Computed values

α-Al$_2$O$_3$ (space group R$\bar{3}$c), chlorine incorporated on the oxygen sublattice complexed with chlorine incorporated on the oxygen sublattice, charge +1, spin 1/2, about C1 symmetry, nucleus: O with 4 Al at 1.84 to 1.97 Å, 2.63 Å from the atom with the most spin | HSE06 (remark: this charge is never the stable one) | net p spin on the atom (in its PAW sphere) 0.051 electrons
Ga at the Σ5 (210)/[001] symmetric tilt GB in body-centred cubic Mo, solute coverage of one atom per 0.89 nm² | RPBE (remark: only its sign in r2SCAN was checked against measurements) | Rice-Wang change in the work of separation per solute atom (negative if embrittling) (solute at its most stable site on either fracture surface) -1.17 eV